{"formula": "In₆AsSb₅", "sg": "#38", "case": "(1 1 0)-oriented surface, slab thickness = 8.4 Å", "xc": "HSE06 hybrid DFT", "calculated electronic band gap [eV]": 0.00}
{"formula": "Sc2Pt2In", "sg": "P4/mbm", "case": "(100) surface, 11.3 Å film", "xc": "DFT-LDA", "remark": "doubtful: it includes the strain energy of another functional's geometry", "surface energy per unit area [J/m^2]": 1.80}